Calculated properties

## Co4Al4SiGe3 (I4mm)
SevenNet-l3i5 (machine-learned potential) results
formation energy from the elements: -0.4 eV/atom

## MgZr2Rh (P4mm)
WC results
formation energy from the elements: -0.4 eV/atom

## LaPdBi2 (P4/nmm)
SevenNet-l3i5 (machine-learned potential) results
formation energy from the elements: -0.7 eV/atom

## HfTi3Ga2N2 (P3m1)
DFT (LDA) results
remark: doubtful: it includes the strain energy of another functional's geometry
formation energy from the elements: -1.4 eV/atom

## La4N2S2Se (C2/m)
hybrid DFT (HSE06) results
formation energy from the elements: -2.1 eV/atom

## YZnP (P-6m2)
DFT (LDA) results
formation energy from the elements: -0.9 eV/atom

## LiLuSeTe (P3m1)
DFT (r2SCAN) results
formation energy from the elements: -1.7 eV/atom

## RbAgHfF6 (P312)
PET-MAD-S 1.6 (machine-learned potential) results
formation energy from the elements: -3.2 eV/atom

## CsRb2RhF6 (R-3)
DFT (r2SCAN) results
formation energy from the elements: -2.6 eV/atom

## ordered Cu3Al0.5Ga0.5 (P-6m2)
r²SCAN+SOC results
formation energy from the elements: -0.1 eV/atom

## YGa2Ge2 (I4/mmm)
DFT (PBEsol) results
formation energy from the elements: -0.3 eV/atom

## HfTe2Se (P2_1/m)
rVV10 results
formation energy from the elements: -0.7 eV/atom

## La4TeSe3At4 (Cm)
r²SCAN+D3(BJ) results
formation energy from the elements: -2.0 eV/atom

## LuCo2BGe (I4mm)
r²SCAN-L results
remark: doubtful: it includes the strain energy of another functional's geometry
formation energy from the elements: -0.5 eV/atom

## TiTa2W3 (P2/m)
DFT (PBEsol) results
formation energy from the elements: 0.0 eV/atom

## Ba3MgAg2 (P4/mmm)
r²SCAN+SOC results
formation energy from the elements: -0.2 eV/atom

## Rb2AgInBr4 (P2/m)
DFT (LDA) results
remark: doubtful: it includes the strain energy of another functional's geometry
formation energy from the elements: -1.2 eV/atom

## RaPbSO6 (P312)
r²SCAN+rVV10 results
formation energy from the elements: -1.5 eV/atom

## ordered Y2In0.5Al0.5 (P-6m2)
r²SCAN+SOC results
formation energy from the elements: -0.4 eV/atom

## CdI3 (C2)
AM05 results
remark: doubtful: it includes the strain energy of another functional's geometry
formation energy from the elements: -0.5 eV/atom

## GeV2C2Sn (P3m1)
DFT (PBEsol) results
remark: doubtful: the cells may be in different spin or electronic states, so their differences needn't come from the stated change
formation energy from the elements: 0.7 eV/atom

## Sc4Zn3CuSn4 (Imm2)
PET-OMAD-S (machine-learned potential) results
formation energy from the elements: -0.5 eV/atom

## ordered FrBr0.75I0.25 (Cmmm)
hybrid DFT (HSE06) results
formation energy from the elements: -1.8 eV/atom

## Cd7S5Te2 (R3m)
DFT (LDA) results
remark: doubtful: it includes the strain energy of another functional's geometry
formation energy from the elements: -0.5 eV/atom